Calculations on a sheet of AlIn2Se3 in P1 (1 layer) with r²SCAN+D3(BJ) yield a theoretical band gap of 2.44 eV. Calculations on a freestanding sheet of TaMo4S10 in No. 8 (2-layer) with r²SCAN+SOC yield a work function of 5.95 eV. Calculations on a (11-20) slab of PtAuBi2 in No. 166 (8.0 Å thick layer) with GGA-PBEsol yield a work function of 4.37 eV. Calculations on TiNbRh6In4 in I4/mmm with HSE yield a volume of 16.2 Å³/atom.